Computed values

DD-RSH-CAM gives a Be_Zr center in monoclinic O2Zr (remark: this charge state isn't settled) an off-center displacement of Be (charge state +2) of 1.14 angstrom.